Calculated properties

We ran transition-state theory with Eckart tunneling on r²SCAN-D4//ωB97X-D3(BJ) on the gas-phase reaction between SiF$_4$ and SiHCl yielding the insertion product SiHClFSiF$_3$ (remark: the same calculation in ωB97M-V missed its lab check on rates; may be far slower at low pressure) and found that its log10 of the rate constant in cm³ molecule⁻¹ s⁻¹ (100 °C, high-pressure limit) is -16.3, its log10 of the rate constant in cm³ molecule⁻¹ s⁻¹ (200 °C, high-pressure limit) is -15.7, its log10 of the rate constant in cm³ molecule⁻¹ s⁻¹ (300 °C, high-pressure limit) is -15.3 and its log10 of the rate constant in cm³ molecule⁻¹ s⁻¹ (400 °C, high-pressure limit) is -15.0.
When the Ag$_\text{Zn}$-Mg$_\text{Zn}$ associate in wurtzite zinc oxide (charge +1, spin 1, about C1 symmetry, nucleus: Zn with 4 O at 1.95 to 2.03 Å, 3.31 Å from the atom with the most spin) is calculated with PBEsol on HSE06 geometries (remark: the isotropic part lacks core polarization), the isotropic ⁶⁷Zn hyperfine coupling a is -3.91 MHz and the axial ⁶⁷Zn hyperfine coupling b (A∥ = a + 2b) is -0.57 MHz.
When SiHBr$_3$* on Si-terminated ZrSi$_2$(021) (c < a < b) is calculated with detailed balance with unit sticking on rev-vdW-DF2 (remark: this method missed its lab check on binding energies), the log10 of the desorption rate constant in s⁻¹ (200 °C) is 11.9, the log10 of the desorption rate constant in s⁻¹ (300 °C) is 12.7 and the log10 of the desorption rate constant in s⁻¹ (400 °C) is 13.2.
We ran RPBE ΔSCF on r²SCAN+rVV10 geometries on an O atom (in CO; bonded to C) of the adsorbed product of the step CoCp(CO)2 → Co(C5H5)(CO)* + CO* on pristine copper (100) substrate (areal coverage of 0.99 per square nanometer) (remark: not checked against measurements; the product may have lower forms) and found that its core-level O 1s binding-energy shift (relative to O bonded to C in gaseous CoCp(CO)2, after adding the adsorbate-free surface's work function) is -3.36 eV.
We ran DD-r²SCAN on Cr$_\text{B}$ in cubic boron nitride (spin-polarized, total moment 3 μB at charge state 0 and 4 μB at charge state -1) and found that its mass-weighted displacement ΔQ between the charge states (0/-1) is 0.96 amu^½ Å and its largest displacement of an atom between the charge states (0/-1) is 0.11 Å.
When an O atom (bonded to 2 In and 1 Ga at 1.85 to 2.10 Å) in amorphous In-Ga-Zn oxide (In:Ga:Zn = 5:1:6) (defect-free, quenched sample 7) is calculated with LAK on r²SCAN geometries (remark: such values missed their lab check; a learned potential made the glass), the quadrupole coupling C_Q of ¹⁷O is 5.33 MHz.
When an O atom (bonded to 2 In and 2 Zn; 3.42 Å from the defect) at an O vacancy (charge +2; the missing O was bonded to 3 In and 1 Zn; nearest metals Zn at 1.3 Å, In at 2.3 Å, In at 2.4 Å, In at 2.9 Å and Zn at 3.2 Å) in amorphous In-Zn-O with In:Zn = 5:1 is calculated with HSE06 on r²SCAN geometries (remark: such values missed their lab check; a learned potential made the glass; includes a lasting rearrangement of the glass), the quadrupole coupling C_Q of ¹⁷O is 2.64 MHz.
We ran rev-vdW-DF2 on the band of the symmetric N-C stretch of CH3 bonded to N (2 modes per cell) at the reacting site after the step O-H* + HfCp(NMe2)3 → O-Hf(C5H5)(NMe2)2* + HNMe2 on α-cristobalite SiO$_2$(101) surface with 4.9 single silanol groups per nm² (slab model with a cell area of 1.6 nm²) (remark: the product may have lower forms) and found that its mean length of the stretching bonds is 1.463 Å.
We ran RPBE on Cu self-diffusion along the coincidence interface of Cu(111) with N-terminated TiN(111) (commensurate 4:3 interface supercell, rotated 30°, TiN strained -2.4%/-2.4%) (remark: the same calculation in r2SCAN missed its lab check; an idealized interface; may depend on the cell's width) and found that its migration barrier of the Cu self-interstitial (along [-101]) is 0.45 eV and its migration barrier of the Cu self-interstitial (along [1-21]) is 0.45 eV.
We ran DFT-r2SCAN on a twin boundary on the (31$\bar{4}$1) plane of hcp Hf and found that its shortest Hf-Hf distance is 2.83 Å.
We ran RPBE on r²SCAN geometries on Ir$_\text{i}$ in TiB$_2$ (titanium diboride) (space group P6/mmm) (remark: not checked against measurements; may not be converged with the cell's size; it pushes an atom of B off its site) and found that its solution energy (against bulk Ir) is 9.66 eV.
We ran r²SCAN ΔSCF on r²SCAN+rVV10 geometries on an O atom (bonded to C and Si, and to Ta of the surface; O-C 1.43 Å, O-Si 1.84 Å, O-surface Ta 2.21 Å; one of 2 alike) of intact adsorbed Si(OEt)4 on bare cubic TaN(100), distorted (coverage 0.65 per nm²) (remark: not checked against measurements; the thin slab distorts; the surface is metastable, as it has a lower form; the slab is probably too thin, so it may be 0.4 eV off; the hole is probably overscreened in this small cell) and found that its core-level O 1s binding-energy shift (relative to O bonded to C and Si in gaseous Si(OEt)4, after adding the adsorbate-free surface's work function) is -1.28 eV and its final-state (screening) part of the O 1s shift (relative to O bonded to C and Si in gaseous Si(OEt)4, after adding the adsorbate-free surface's work function) is -2.44 eV.
We ran LAK on r²SCAN geometries on an O atom (bonded to 2 In and 2 Zn; 3.25 Å from the defect) at an O vacancy (charge +2; the missing O was bonded to 2 In and 2 Zn; nearest metals Zn at 2.2 Å, In at 2.3 Å, In at 2.5 Å, Zn at 2.5 Å and In at 3.4 Å) in amorphous indium gallium zinc oxide with an atomic ratio of In:Ga:Zn = 10:1:1 (remark: such values missed their lab check; a learned potential made the glass) and found that its quadrupole coupling C_Q of ¹⁷O is -1.51 MHz.
We ran r²SCAN+rVV10 on the etch step H(g) → H (on its neighbour C), with the surface's C-C parted (the first reaction of H• near the C-C back bond of (*C)2(*CH)CH) on H-terminated diamond(100)-(2×1) with one H per dimer atom (in-plane supercell area: 1.01 nm2) (remark: this method missed its lab check on barriers; another bond may react more easily; semilocal DFT tends to lower or remove radicals' barriers) and found that its activation barrier (from the adsorbed state) is 1.48 eV, its transition-state energy (relative to the separated reactants) is 1.38 eV, its reverse barrier is 0.86 eV and its overall barrier (largest rise from any state to a later one) is 1.48 eV.
We ran RPBE on rescaled r²SCAN geometries on a free-standing 1.19 nm thick (101) film of MoSi2 (space group I4/mmm) (12 atomic layers, both faces Si-terminated and cut 0.99 Å above the next Mo layer, with 7.4 H atoms/nm² adsorbed in an ordered layer on the top face) and found that its density of states at the Fermi level (per atom of the conductor) is 0.366 states/(eV atom).
When gaseous PH3 (name: phosphine) is calculated with G0W0@ωB97X-D3(BJ)//ωB97X-D3(BJ) (remark: not checked against measurements), the binding energy of occupied level 3 (counted from the highest, with levels of like energy grouped) is 21.0 eV.
We ran DD-PBE0 on r²SCAN geometries on a single Sc impurity in OSG (SiCOH) with a CH3/Si ratio of 1 (q = +1 e, averaged over the simulation cells) (remark: not checked against measurements; the glass is a bond-switching model; a lower path may be missing; a saddle is unconfirmed) and found that its barrier to migrate 10 Å from its lowest site is 4.69 eV.
When polar o-Hf$_{0.5}$Zr$_{0.5}$O$_2$ co-doped on the cation sublattice with La (3.12%) and P (3.12%) (all stresses relaxed to zero, one SQS model Hf$_{15}$Zr$_{15}$LaPO$_{64}$, homogeneous (not domain-wall) switching with polar and spacer layers swapped) is calculated with r²SCAN+rVV10 (remark: not checked against measurements), the switching barrier is 58.7 meV per formula unit, the energy of the reversed state relative to the start, with the dopants left in place is 29.6 meV per formula unit and the spontaneous polarization (half the charge switched along c) is 47.5 μC/cm².
When CH3 adsorbed on Si-terminated C54-TiSi2(111) precovered with 10.3 CH3 per nm² (periodic surface cell of 1.36 square nanometres) is calculated with rev-vdW-DF2 (remark: the surface itself rearranges; the layer rearranges into a lower form than its reference; the layer has a lower arrangement that the search missed; may include a further rebuilding of the surface), the shortest bond from adsorbate C to surface Si is 1.94 Å, the shortest bond from adsorbate C to surface Ti is 2.63 Å, the shortest bond from adsorbate H to surface Ti is 2.14 Å and the longest C-H bond length within the adsorbate is 1.12 Å.
When an O atom (bonded to 2 In and 2 Ga at 1.93 to 2.47 Å) in amorphous In-Ga-O with In:Ga = 3:1 (quenched, defect-free, sample ID 7) is calculated with LAK on r²SCAN geometries (remark: such values missed their lab check; a learned potential made the glass), the quadrupole coupling C_Q of ¹⁷O is -2.29 MHz.
We ran rev-vdW-DF2 on SiH$_3$CH$_3$* on Si-terminated PtSi(011) (b < a < c) at a preadsorbed F coverage of 7.6 nm⁻² (periodic surface cell of 1.58 square nanometres) (remark: this method missed its lab check on clean surfaces; the surface itself rearranges; the layer rearranges into a lower form than its reference; it may split as it lands; the layer has a lower arrangement that the search missed; may include a further rebuilding of the surface; it binds differently on the clean surface) and found that its change in adsorption energy from the clean surface (positive if weaker) is -0.19 eV.
When an O atom (neighbours Ga at 1.86 Å (which has 4 O), Ga at 1.88 Å (4 O), Ga at 1.91 Å (4 O); 3.26 Å from the defect) at an O vacancy holding one H (charge +1; as H on metal; the missing O was bonded to 3 Ga; nearest metals Ga at 1.9 Å, Ga at 2.1 Å, Ga at 2.1 Å, Ga at 3.0 Å and Ga at 3.2 Å) in a-Ga$_2$O$_3$ is calculated with HSE06 ΔSCF on r²SCAN geometries (remark: not checked against measurements; a learned potential made the glass; without the cell's charged background, about 0.2 eV higher per unit of positive charge), the core-level O 1s binding-energy shift (relative to its element's mean in the defect-free film) is 0.36 eV.
We ran r²SCAN ΔSCF on r²SCAN+rVV10 geometries on a Cl atom (bonded to Cl, and to Ti of the surface) of intact adsorbed Cl2 on bare TiO$_2$ anatase (101) surface (areal coverage of 0.86 per square nanometer) (remark: its lab check passed, but had no case like this; less sure, as electrons probably drifted into a level that the hole pulls down) and found that its core-level Cl 2p3/2 binding energy (from the vacuum level of the adsorbate-free surface, calibrated to one measured line) is 206.70 eV.
We ran ωB97X-D3(BJ) on the reactant complex of the gas-phase ligand exchange Sc(N(CH3)2)3 + SiH2Cl2 → Sc(N(CH3)2)2Cl + SiH2ClN(CH3)2 (S = 0) and found that its entropy at 298 K and 1 bar relative to the separated reactants is -187.9 J/(mol K), its Sc-Si distance (additional bond between the two reactants) is 2.96 Å, its Sc-Si Mayer bond order (additional bond between the two reactants) is 0.20, its Sc-H distance (additional bond between the two reactants) is 1.99 Å, its Sc-H Mayer bond order (additional bond between the two reactants) is 0.42 and its total Hirshfeld charge on the first reactant's atoms is 0.24 e.
We ran transition-state theory with Eckart tunneling on ωB97M-V//ωB97X-D3(BJ) on the gas-phase protolysis RuF5 + (CH3)2NNH2 → Ru(CH3N(CH3)NH)F4 + HF (remark: this method missed its lab check on rates; in ωB97M-V at 300 °C it's limited by collisions, so only an upper bound; needs a change of spin, so may be far slower; overstated, as the saddle lies below the reactants) and found that its log10 of the reaction probability per collision (100 °C, quartet path, high-pressure limit) is 0.0, its log10 of the reaction probability per collision (200 °C, quartet path, high-pressure limit) is 0.0, its log10 of the reaction probability per collision (300 °C, quartet path, high-pressure limit) is 0.0 and its log10 of the reaction probability per collision (400 °C, quartet path, high-pressure limit) is 0.0.
We ran ωB97M-V//r²SCAN+rVV10 on the reaction O-H* + ZrCp(NMe2)3 → O-Zr(C5H5)(NMe2)2* + HNMe2 (first ligand exchange) on hydroxylated monoclinic HfO$_2$($\bar{1}$11) with 2.3 singly coordinated (terminal) OH, 2.3 bridging OH and 2.3 H$_2$O per nm² (1.31 nm² simulation cell) (remark: not checked against measurements; includes a rearrangement after desorption) and found that its desorption energy of the gaseous product is -0.37 eV.
We ran ωB97M-V/SMD//B3LYP-D4 on the aqueous reaction Zn(OH)(H$_2$O)$_2$-OZn(OH)(H$_2$O)$_2$ + H$_3$PO$_4$ (Zn-O scission, cluster model of In, Ga, Zn or Sn oxide, e.g. IGZO, ITO) (microsolvated by 3 extra waters, 1 mol/L etchant, metal binds the entering ligand first) (remark: this method missed its lab check; the metal has fewer neighbors than in many solids, so may react far more easily than its film; the metal may hold too few waters; ωB97M-V's barriers on metals are below measured ones; forms with a further bridge, which can be much lower, were left out) and found that its gas-phase electronic part of the Gibbs energy barrier at 25 °C is 80.3 kJ/mol, its continuum solvation part of the Gibbs energy barrier at 25 °C is -43.5 kJ/mol, its zero-point part of the Gibbs energy barrier at 25 °C is -7.2 kJ/mol, its thermal enthalpy part of the Gibbs energy barrier at 25 °C is 0.7 kJ/mol and its entropic (-TΔS) part of the Gibbs energy barrier at 25 °C is -1.3 kJ/mol.
When an O atom (bonded to 3 Al at 1.80 to 1.85 Å; 4.0 Å from the defect's centre; 2.8 Å into the amorphous Al2O3 from the interface) at an O vacancy (charge +2; 0.5 Å into the amorphous Al2O3 from the interface) in a stack of non-crystalline ZrO$_2$ layer over a non-crystalline Al$_2$O$_3$ underlayer is calculated with HSE06 ΔSCF (remark: atoms' shifts narrowly missed their lab check; one small model of the interface; includes a wider rearrangement of the stack; not converged with the cell's size), the core-level O 1s binding-energy shift (relative to the same atom without the defect) is 0.63 eV.
We ran r²SCAN+rVV10 on a shorted capacitor of polar (Pca21) Hf0.5Zr0.5O2 (001) between N-ended TiN(111) electrodes (8 cation planes thick, ordered alloy, rock-salt TiN strained to fit the film, abrupt single-domain model, polarization counted from cubic fluorite, with 1/2 H added for each outermost cation at its top interface, polarized toward the top interface, at the interface that the polarization points away from) (remark: not checked against measurements; an electrode reconstructed) and found that its distance from the film's outermost cations to the electrode's first plane is 3.65 Å, its buckling of the electrode's first plane is 0.24 Å, its Bader charge of the nearer half of the electrode is 2.58 e/nm², its mean Bader charge of the film's outermost O is -1.28 e and its greatest height of the film's O beyond its outermost cations is 1.37 Å.
We ran LAK on r²SCAN geometries on a Ga atom (bonded to 4 O at 1.79 to 1.86 Å) in amorphous Ga-Zn-O with Ga:Zn = 1:1 (quenched, defect-free, sample ID 6) (remark: such values missed their lab check; a learned potential made the glass) and found that its quadrupole coupling C_Q of ⁷¹Ga is -11.5 MHz.
We ran transition-state theory on r²SCAN+rVV10 on the reaction S-S + HBr → S-Br + H-S of one molecule with one S-S bond in GeS$_2$ (amorphous) (at one 2.06 Å bond picked for a low product, with the attacked S bonded to 1 S and 1 Ge, and the leaving S to 1 S and 1 Ge at an angle of 114° to the bond) (remark: not checked against measurements; a learned potential made the glass; no tunnelling or back reaction) and found that its log10 of the prefactor in s⁻¹ (including the zero-point term, 25 °C) is 10.5, its log10 of the rate constant in s⁻¹ (once the molecule is beside the bond, 400 °C) is -2.5, its log10 of the rate per bond in s⁻¹ (in equilibrium with the gas at 1 bar, 400 °C) is -4.8, its log10 of the prefactor in s⁻¹ (including the zero-point term, 400 °C) is 10.7, its log10 of the rate constant in s⁻¹ (once the molecule is beside the bond, 900 °C) is 3.1 and its log10 of the rate per bond in s⁻¹ (in equilibrium with the gas at 1 bar, 900 °C) is -0.4.
We ran rev-vdW-DF2 on the band of the Ir-F stretch of F bonded to Ir (one mode per cell) at the reacting site before the step F* + SiF3* → SiF4 (earlier: SiF4 dissociates at its bond to F) on bare Ir(111) (1.0 nm² cell) and found that its mean length of the stretching bonds is 1.967 Å.